First-principles data

Formula & Symmetry & Case & Theory & Average phonon linewidth as a percentage of frequency at 300 K from a BTE calculation at the HSE06 level [%] & off-diagonal fraction κOD/κL at 300 K from phonon Boltzmann transport at the HSE06 level [%] \\
\hline
MgPdTe & F-43m & temperature: 300 & Boltzmann equation in the hybrid HSE06 & 2.29 & 2.07 \\